Simulation summary

We ran HSE06 on r2SCAN geometries on an O atom (neighbours Ga at 1.90 Å (which has 4 O), Ga at 1.96 Å (3 O), Ga at 1.99 Å (4 O); 2.03 Å from the defect) at an O vacancy (charge 0; the missing O was bonded to 2 Ga and 1 Zn; nearest metals Ga at 1.7 Å, Ga at 1.8 Å, Zn at 1.9 Å, Zn at 2.9 Å and Zn at 3.6 Å) in amorphous InGaZnO4 of low density (5.24 g/cm³) (remark: such values missed their lab check; a learned potential made the glass; the sign means little, as η is near 1) and found that its oxygen-17 quadrupolar coupling C_Q is -6.19 MHz and its η_Q is 0.89.